First-principles data

With BEEF-vdW, we obtain for Rh3P2 [P-4m2] a V/N of 14 A^3/atom.
With BEEF-vdW, we obtain for La2ZnSi [Amm2] a V/N of 27 A^3/atom.